Compound, System, Functional, Remark, Result
α-cristobalite SiO2(101) with 4.9 single silanols per nm², "N atom (in C6H21HfN3O4Ta; bonded to 2 C and Hf; one of 3 alike) of the adsorbed product of the step Ta-O-H* + Hf(NMe2)4 → Ta-O-Hf(NMe2)3* + HNMe2 (earlier: TaCl5 binds at O-H and loses Cl as HCl, then H2O replaces the grafted group's Cl with OH, releasing HCl (four times)), coverage 0.61 per nm²", HSE06 ΔSCF on r2SCAN+rVV10 geometries, "its lab check passed, but had no case like this; the product may have lower forms", "core-level N 1s binding energy (from the vacuum level of the adsorbate-free surface, calibrated to one measured line) 403.15 eV"
single Ru adatom on one pseudomorphic layer of Cu grown on Ir(111), -, r2SCAN+rVV10, "the adatom is metastable, as it's lower once it enters or rearranges the surface; it's partly embedded in the top layer; the added element's arrangement is assumed", distance to the nearest Cu atom (at its lowest site) 2.30 Å; height above the clean surface's outermost atom (at its lowest site) 0.23 Å; Bader charge (at its lowest site) 0.03 e; magnitude of its Hirshfeld spin moment (at its lowest site) 0.95 μB